Formula, Symmetry, System, Method, Result
NaSeO4, P-1, -, MACE-MPA-0+D3(BJ) (machine-learned potential), shear modulus (Hill average) 16.18 GPa; Young's modulus (Hill average) 41.85 GPa; Poisson's ratio (Hill average) 0.293; longitudinal speed of sound in a polycrystal 4.166 km/s; transverse speed of sound in a polycrystal 2.253 km/s; elastic Debye temperature 307.6 K
WMo3S8, Imm2, -, rVV10, calculated band gap 0.84 eV
Al3ReZr3Si2, P-62m, +2% [0001] uniaxial strain, GGA-PBEsol, volume 17.1 Å³ per atom
TiCu2BaS4, I222, under 4.5 GPa, HSE06, lattice constant a 5.953 Å; lattice constant b 7.034 Å; lattice constant c 7.917 Å; density 4.413 g/cm³; mean distance to the nearest neighbour 2.319 Å; shortest distance from S to its first shell of neighbours 2.198 Å